First-principles data

When Zr₂AgZn in P4/mmm, no. 123 is calculated with HSE12s (remark: without LO-TO splitting), the top zone-centre optical mode is 182 1/cm.

We ran GGA-PBEsol on Ga₄AlN₂As₃ in R3m, no. 160 (in the unit cell of Ga₄AlN₂P₃) and found that its calculated VBM–CBM gap is 0.00 eV.